Calculated properties

formula	space group	system	theory	remark	result	experimental value
Zr2TaN3	Immm	on the lattice of Zr2VN3	PBEsol	without LO-TO splitting	highest zone-center phonon frequency 591 cm-1	-
ZrRhAs	F4̄3m	-	PET-OMat-S (machine-learned potential)	-	longitudinal speed of sound in a polycrystal 5.260 km/s; transverse speed of sound in a polycrystal 2.659 km/s; elastic Debye temperature 332.9 K	-
Ba3Se2Te	P-3m1	-	PET-OMAD-S (machine-learned potential)	-	shear modulus (Hill average) 19.29 GPa; Young's modulus (Hill average) 48.93 GPa; elastic constant C11 59.22 GPa; elastic constant C12 19.82 GPa; elastic constant C13 26.73 GPa; elastic constant C33 51.59 GPa	-
TaTiN₂	P31m	-	HSE06	-	density of states within about 0.4 eV of the Fermi level 0.273 states/eV per atom	-
BaRh2Sn	R-3m	-	WC	-	calculated band gap 0.0 eV	-
BaRu₂S₄O₂	C2	-	MACE-MPA-0 (machine-learned potential)	doubtful: it relaxed to a cell whose proportions differ from the given one's by over 8%	lowest optical phonon at the zone centre (negative if imaginary) 34.11 cm⁻¹	-
ScTiAl₆	P6̄m2	-	r2SCAN	-	volume 16 Å³/atom	-
Cs₂H₂SSe	Pm	-	r2SCAN	-	formation energy -0.9 eV/atom	-
YZnSn₂	P4/nmm	(001) in-plane biaxial strain of +1%, no out-of-plane cell relaxation	PBEsol	without LO-TO splitting	highest zone-center phonon frequency 178 cm-1	-
MgZnSeTe	Cc	-	HSE06	-	calculated band gap 2.7 eV	-
CGe₂	I4₁/amd	-	vdW-DF-C09	-	density of states within about 0.2 eV of the Fermi level 0.108 states/eV per atom	-
Ag2Cu4AsPS8	Pm	-	MACE-MPA-0 (machine-learned potential)	-	volume 20 Å³/atom	-
SnO₂	Pbca	(001)-plane biaxial strain: +1%	CAM-B3LYP	doubtful: this method may have relaxed the cell to another structure than the given one	calculated smallest direct gap 5.380 eV	unstrained SnO2 (tetragonal, P42/mnm): band gap = 3.6 eV
ZnHg₃S₄	Amm2	-	HSE06	-	volume 26 Å³/atom	-
Rh3Ru	Pm-3m	on the lattice of Rh3Co	r2SCAN	without LO-TO splitting	highest zone-center phonon frequency 234 cm-1	-
CdHg4Zn3S8	R3m	-	r2SCAN	-	hole mass (harmonic mean over directions) 0.288 m_e	-